Calculated properties

formula, space group, case, theory, remark, result
surface reaction SiHF3* → SiF3* + H* on the Si-terminated PtSi(011) surface (axes b < a < c), -, -, rev-vdW-DF2, this method missed its lab check, reaction barrier measured from the adsorbed reactant 0.40 eV; saddle-point energy with respect to the gaseous reactant 0.18 eV
B-tantalum pentoxide, #15, ruthenium interstitial (Ru_i), HSE06, a lower state may be missing; this method missed its lab check on levels, "zero-phonon transition energy for electron capture by the q = +3 defect 2.49 eV; Franck-Condon shift dFC for capture of an electron by a center of charge +3 0.93 eV; avg. phonon energy (e⁻ capture at q = +3) 66 meV; S (Huang–Rhys, lower bound) for e⁻ capture at q = +3 14.2; classical electron capture barrier for charge state +3 0.66 eV; PL band maximum ħω_max for radiative capture of a CBM electron in charge state +3 1.56 eV"
amorphous In-Ga-Zn oxide (In:Ga:Zn = 4:2:3), -, "O atom (bonded to 1 In and 2 Zn; 3.53 Å from the defect) at interstitial H (charge +1; as a hydroxyl; nearest metals In at 2.6 Å, In at 2.6 Å, In at 2.7 Å, Ga at 2.8 Å and In at 3.0 Å)", HSE06 on r2SCAN geometries, such values missed their lab check; a learned potential made the glass, ¹⁷O QCC (C_Q) 4.39 MHz
Au, Fm-3m, r2SCAN structure, PBEsol, -, G/A (ballistic) across (001) 0.864 ×10¹⁵ S/m²; G/A (ballistic) across (110) 0.900 ×10¹⁵ S/m²; G/A (ballistic) across (111) 0.840 ×10¹⁵ S/m²